formula & case & theory & remark & result \\
\hline
amorphous In-Ga oxide (In:Ga = 1:5) & O atom (bonded to 4 Ga at 1.90 to 2.08 Å), defect-free, quenched sample 7 & DFT (r2SCAN) & such values missed their lab check; a learned potential made the glass & ¹⁷O C_Q 2.28 MHz; electric field gradient asymmetry parameter 0.71 \\
a-InGaZnO (In:Ga:Zn = 1:4:1) & O atom (bonded to 2 Ga and 2 Zn; 2.94 Å from the defect) at interstitial H (charge +1; as a hydroxyl; nearest metals Zn at 2.4 Å, In at 2.7 Å, In at 2.8 Å, Zn at 2.9 Å and Ga at 3.2 Å) & DFT (r2SCAN) & such values missed their lab check; a learned potential made the glass & ¹⁷O C_Q -3.48 MHz; electric field gradient asymmetry parameter 0.41 \\
a-InGaZnO (In:Ga:Zn = 3:2:1) & O atom (bonded to 2 In and 1 Ga; 3.30 Å from the defect) at an O vacancy with one H 2.9 Å away (charge -1; as H on metal; the missing O was bonded to 1 In, 1 Ga and 2 Zn; the metals nearest to the vacant site are Ga at 1.7 Å, In at 1.9 Å, Zn at 2.2 Å, Zn at 2.3 Å and In at 3.6 Å) & LAK on r²SCAN geometries & such values missed their lab check; a learned potential made the glass; it may ionize in a larger cell; metals trap two of the electrons, and in HSE06 such forms are almost never as stable as charge +1 & ¹⁷O C_Q 3.72 MHz \\